Simulation summary

Crystal	Symmetry	System	Theory	Remark	Mean change in bond length on relaxing from the ideal cut [%]	Largest distance between nuclei across the wire [Å]
AlOs	Pm3̄m, cubic	suspended 0.59 nm diameter [100]-oriented nanowire, 6 atoms per unit cell, composition Al₃Os₃	DFT-r2SCAN	magnetic here, unlike the bulk, perhaps spuriously	-0.7	4.5
Ta₂Si	I4/mcm, tetragonal	suspended 0.84 nm diameter [110]-oriented nanowire, 30 atoms per unit cell, composition Ta₂₀Si₁₀	DFT-r2SCAN	partly reconstructed from the ideal cut; magnetic here, unlike the bulk, perhaps spuriously	-1.3	7.4
Pt₂Si	I4/mmm, tetragonal	suspended 1.09 nm diameter [100]-oriented nanowire, 24 atoms per unit cell, composition Pt₁₆Si₈	DFT-r2SCAN	-	-1.3	10.0
TaC	Fm3̄m, cubic	suspended 0.62 nm diameter [100]-oriented nanowire, 12 atoms per unit cell, composition Ta₆C₆	DFT-r2SCAN	-	-1.7	5.0